- AsPO$_2$F$_6$ (space group No. 2): SevenNet-l3i5+D3(BJ) (machine-learned potential) (remark: without LO-TO splitting) maximum zone-center phonon frequency (no LO-TO splitting) 1127 1/cm
- Mo$_3$Rh (space group No. 225): BEEF-vdW mean atomic volume 15.6 Å³ per atom
- In$_2$GaNAs$_2$ (space group No. 156): PBEsol mean atomic volume 21.7 Å³ per atom
- LaNiAl$_3$ (space group No. 119): HSE06 (remark: without LO-TO splitting) maximum zone-center phonon frequency (no LO-TO splitting) 402 1/cm
- LiSc$_2$NbO$_6$ (space group No. 146): HSE06 theoretical E$_g$ 5.43 eV
- TiPdPb (space group F-43m), on the lattice of TiPdSn: HSE06 theoretical E$_g$ 0.63 eV
- Mg$_2$HgZn$_2$Se$_5$ (space group No. 160), +2% uniaxial strain along [11-20]: PBEsol (remark: without LO-TO splitting) maximum zone-center phonon frequency (no LO-TO splitting) 316 1/cm
- Li$_3$NbSeTe$_3$ (space group No. 160): r2SCAN+D3(BJ) conduction-band effective mass 0.85 mₑ
- Zr$_2$GaP (space group No. 63): rev-vdW-DF2 theoretical E$_g$ 0.00 eV
- ullmannite-type IrSbSe: LAK mean atomic volume 21.0 Å³ per atom
- BaCaAg$_2$As$_2$ (space group No. 164), +2% biaxial strain in the (11-20) plane: revPBE0+SOC theoretical E$_g$ 0.88 eV
- Mn$_2$FeAl$_3$ (space group No. 123): LDA (remark: doubtful: it includes the strain energy of another functional's geometry) enthalpy of formation -0.27 eV per atom